First-principles data

Within ωB97M-V/SMD//B3LYP-D4, the second intermediate in the aqueous cleavage of the Si-N bond of SiF3-N(SiH3)2 (a cluster model of silicon nitride) by water (6 further explicit waters, in pure water, associative path; at this point: adduct) is found to have a Si-N Wiberg bond order (bond to the leaving group) of 0.72, an intrinsic atomic orbital charge on the central Si of 1.94 e, an intrinsic atomic orbital charge on the leaving N of -1.33 e and a Si-O Wiberg bond order (new bond) of 0.71.
the second saddle point on the pathway for aqueous-phase Si–N cleavage by HF in a Si(NH2)2(OH)–NHSiH3 cluster representing silicon nitride (1 further explicit water, etchant at 1 mol/L, associative path; at this point: 2 H transfers) was studied in ωB97M-V/SMD//B3LYP-D4, where its Si-N Wiberg bond order (bond to the leaving group) equals 0.50, its intrinsic atomic orbital charge on the central Si equals 1.82 e and its intrinsic atomic orbital charge on the leaving N equals -1.01 e.
Within ωB97M-V/SMD//B3LYP-D4, the SiCN cluster model SiF3-NHSi(CH3)3 at the first transition state of its H3PO4-facilitated Si–N hydrolysis in water (3 further explicit waters, etchant at 1 mol/L, associative path; at this point: Si-O forms) is found to have a Si-N Wiberg bond order (bond to the leaving group) of 0.84, an intrinsic atomic orbital charge on the central Si of 2.00 e, an intrinsic atomic orbital charge on the leaving N of -1.18 e and a Si-O Wiberg bond order (forming bond) of 0.23.
the third transition state in the aqueous cleavage of the Si-N bond of SiF3-NHSiF3 (a cluster model of silicon nitride) by OH⁻ (3 further explicit waters, etchant at 1 mol/L, associative path; at this point: Si-N breaks and 2 H transfers) was studied in ωB97M-V/SMD//B3LYP-D4, where its Si-N Wiberg bond order (bond to the leaving group) equals 0.45, its intrinsic atomic orbital charge on the central Si equals 1.91 e and its intrinsic atomic orbital charge on the leaving N equals -1.15 e.
Within ωB97M-V/SMD//B3LYP-D4, TS2 for Si–N bond cleavage of Si(NH2)2(OH)–NH2 by OH⁻/N(CH3)4⁺ in water, a cluster model of Si₃N₄ (3 further explicit waters, etchant at 1 mol/L, its parts already together, associative path; at this point: H transfer) is found to have a Si-N Wiberg bond order (bond to the leaving group) of 0.52, an intrinsic atomic orbital charge on the central Si of 1.75 e and an intrinsic atomic orbital charge on the leaving N of -0.90 e.
Within ωB97M-V/SMD//B3LYP-D4, the intermediate in the aqueous cleavage of the Si-N bond of Si(OPO(OH)2)(OH)2-NHSiH3 (a cluster model of nitride in phosphoric acid) by HF with HCl (3 further explicit waters, etchant at 1 mol/L, its parts already together, associative path; at this point: adduct) is found to have a Si-N Wiberg bond order (bond to the leaving group) of 0.43, an intrinsic atomic orbital charge on the central Si of 1.91 e, an intrinsic atomic orbital charge on the leaving N of -0.94 e and a Si-F Wiberg bond order (new bond) of 0.54.
the second saddle point on the pathway for aqueous-phase Si–N cleavage by H3PO4 in a Si(NH2)3–NH2 cluster representing silicon nitride (2 further explicit waters, etchant at 1 mol/L, associative path; at this point: Si-N breaks) was studied in ωB97M-V/SMD//B3LYP-D4, where its Si-N Wiberg bond order (bond to the leaving group) equals 0.07, its intrinsic atomic orbital charge on the central Si equals 1.83 e and its intrinsic atomic orbital charge on the leaving N equals -0.86 e.
Within ωB97M-V/SMD//B3LYP-D4, intermediate 2 of Si(OH)3-NHSiF3 + H2O (Si–N scission, H3PO4-assisted, aqueous, silicon nitride cluster model) (3 further explicit waters, etchant at 1 mol/L, associative path; at this point: adduct) is found to have a Si-N Wiberg bond order (bond to the leaving group) of 0.32, an intrinsic atomic orbital charge on the central Si of 1.87 e and an intrinsic atomic orbital charge on the leaving N of -1.00 e.
Within ωB97M-V/SMD//B3LYP-D4, the first Si-N cleavage intermediate (silicon nitride cluster model SiF3-NHSiH3, etching species OH⁻, aqueous) (6 further explicit waters, etchant at 1 mol/L, associative path; at this point: adduct) is found to have a Si-N Wiberg bond order (bond to the leaving group) of 0.72, an intrinsic atomic orbital charge on the central Si of 1.95 e, an intrinsic atomic orbital charge on the leaving N of -1.19 e and a Si-O Wiberg bond order (new bond) of 0.71.
Within ωB97M-V/SMD//B3LYP-D4, the fourth transition state in the aqueous cleavage of the Si-N bond of Si(OH)3-NHSiH3 (a cluster model of silicon nitride) by F⁻ (2 further explicit waters, etchant at 1 mol/L, associative path; at this point: Si-N breaks) is found to have a Si-N Wiberg bond order (bond to the leaving group) of 0.20, an intrinsic atomic orbital charge on the central Si of 1.88 e and an intrinsic atomic orbital charge on the leaving N of -0.97 e.
Within ωB97M-V/SMD//B3LYP-D4, the first saddle point on the aqueous path for Si-N bond cleavage in Si(NH2)(OH)2-N(SiH3)2, a cluster model of silicon nitride, by HF2⁻ with NH4⁺ (3 further explicit waters, etchant at 1 mol/L, its parts already together, associative path; at this point: Si-F forms) is found to have a Si-N Wiberg bond order (bond to the leaving group) of 0.78, an intrinsic atomic orbital charge on the central Si of 1.84 e, an intrinsic atomic orbital charge on the leaving N of -1.33 e and a Si-F Wiberg bond order (forming bond) of 0.17.
intermediate 2 for H3O⁺-promoted hydrolysis of the Si–N bond of Si(NH2)3–NH2, a cluster model of silicon nitride, in water (6 further explicit waters, etchant at 1 mol/L, associative path; at this point: adduct) was studied in ωB97M-V/SMD//B3LYP-D4, where its Si-N Wiberg bond order (bond to the leaving group) equals 0.38, its intrinsic atomic orbital charge on the central Si equals 1.73 e, its intrinsic atomic orbital charge on the leaving N equals -0.77 e and its Si-O Wiberg bond order (new bond) equals 0.55.
the third transition state in the aqueous cleavage of the Si-N bond of SiF3-N(SiH3)2 (a cluster model of silicon nitride) by OH⁻ (6 further explicit waters, etchant at 1 mol/L, associative path; at this point: 3 H transfers) was studied in ωB97M-V/SMD//B3LYP-D4, where its Si-N Wiberg bond order (bond to the leaving group) equals 0.50, its intrinsic atomic orbital charge on the central Si equals 1.88 e and its intrinsic atomic orbital charge on the leaving N equals -1.29 e.
the third transition state of H2F3⁻ attack on the silicon nitride model cluster Si(NH2)2(OH)-N(SiH3)2 in aqueous solution (Si–N cleavage pathway) (3 further explicit waters, etchant at 1 mol/L, associative path; at this point: Si-F forms) was studied in ωB97M-V/SMD//B3LYP-D4 (remark: the vibrations don't confirm a saddle), where its Si-N Wiberg bond order (bond to the leaving group) equals 0.71, its intrinsic atomic orbital charge on the central Si equals 1.84 e, its intrinsic atomic orbital charge on the leaving N equals -1.34 e and its Si-F Wiberg bond order (forming bond) equals 0.05.
the first transition state in the aqueous cleavage of the Si-N bond of Si(NHSiH3)2(NH2)-NHSiH3 (a cluster model of silicon nitride) by two HF (3 further explicit waters, etchant at 1 mol/L, its parts already together, associative path; at this point: Si-F forms and H transfer) was studied in ωB97M-V/SMD//B3LYP-D4, where its Si-N Wiberg bond order (bond to the leaving group) equals 0.81, its intrinsic atomic orbital charge on the central Si equals 1.75 e, its intrinsic atomic orbital charge on the leaving N equals -1.18 e and its Si-F Wiberg bond order (forming bond) equals 0.16.
Within ωB97M-V/SMD//B3LYP-D4, the fourth transition state in the aqueous cleavage of the Si-N bond of Si(NH2)2(OH)-N(SiH3)2 (a cluster model of silicon nitride) by HF2⁻ with NH4⁺ (3 further explicit waters, etchant at 1 mol/L, its parts already together, associative path; at this point: H transfer) is found to have a Si-N Wiberg bond order (bond to the leaving group) of 0.59, an intrinsic atomic orbital charge on the central Si of 1.81 e and an intrinsic atomic orbital charge on the leaving N of -1.31 e.